{"formula": "Si₃Se₄", "sg": "Pbam", "case": "-0.8% uniaxial strain parallel to [010]", "xc": "HSE06 hybrid DFT", "computed Eg [eV]": 0.0}
{"formula": "Pt₃Rh", "sg": "Pm3̄m", "xc": "optB86b-vdW", "DOS near EF (about ±0.2 eV) [states/eV per atom]": 1.859}
{"formula": "Li3Cl2At", "sg": "Imm2", "xc": "r2SCAN meta-GGA", "computed minimum direct energy gap [eV]": 3.905}
{"formula": "Y₂AgAuTe", "sg": "P6̄m2", "xc": "r2SCAN meta-GGA", "DOS near EF (about ±0.2 eV) [states/eV per atom]": 0.928, "shear modulus (VRH average) [GPa]": 6.45, "Hill Young's modulus EH [GPa]": 18.75, "C11 [GPa]": 98.98, "C12 [GPa]": 72.77, "C13 [GPa]": 48.91}